Computed values

rhombohedral Mo<sub>5</sub>Cr<sub>2</sub>LuO<sub>12</sub> (space group R3) by derived from the RPA on the spins' coupling (on r²SCAN+U's orbitals) → energy gain of the best antiparallel spin arrangement over parallel alignment in the random phase approximation 291 meV per magnetic atom
monoclinic MnBa<sub>2</sub>O<sub>3</sub> (space group C2/c) by derived from the RPA on the spins' coupling (on r²SCAN+U's orbitals) → energy gain of the best antiparallel spin arrangement over parallel alignment in the random phase approximation 97 meV per magnetic atom